DFT results

Calculations on rhombohedral Cd<sub>2</sub>LaO<sub>6</sub>Sb (R3, rhombohedral) with HSE06 yield a theoretical direct band gap of 3.51 eV and a crystal density of 6.87 g/cm3.